Computed values

subsurface interstitial F under the Ru(10-10) surface (1.4 F atoms/nm², most stable site 2.15 to 4.3 Å deep) was studied in rev-vdW-DF2 (remark: this method missed its lab check on pure metals), where its absorption energy (F taken from gaseous HF minus ½ H2, negative if exothermic) equals 5.86 eV and its energy relative to F on the surface equals 6.55 eV.
Substitutional tungsten (W_Si) in silicon (charge -1, spin 1/2, about D2d symmetry, nucleus: W with 4 Si at 2.41 Å, part of the defect and with the most spin) was studied in DD-PBE0 on HSE06 geometries (remark: transition-metal guests' couplings missed their lab check; much of the isotropic part may be the PAW potential's error; the PAW potential made test molecules' isotropic parts too large; the orbital term is left out, and may be large; the isotropic part lacks core polarization), where its isotropic ¹⁸³W hyperfine coupling a equals -50.7 MHz.
Within GGA-PBEsol, Si on a Hf site at the (110) twin boundary of monoclinic HfO2 (charge state 0, one solute atom per 1.15 nm²) (remark: not checked against measurements) is found to have a segregation energy from a substitutional site in bulk HfO2 (negative if bound) (most stable site) of -0.99 eV.
Mg on Ga's site next to a vacancy of As in zinc-blende GaAs [F-43m] (charge +1, spin 1/2, about C3v symmetry, nucleus: Ga with 4 As at 2.45 to 2.46 Å, 7.8 Å from the atom with the most spin, mean of 6 alike) was studied in DD-PBE0 on HSE06 geometries (remark: this charge is never the stable one; not fully relaxed; rough, as it's sensitive to the k-mesh; the isotropic part lacks core polarization), where its isotropic ⁶⁹Ga hyperfine coupling a equals 13.9 MHz and its axial ⁶⁹Ga hyperfine coupling b (A∥ = a + 2b) equals 0.44 MHz.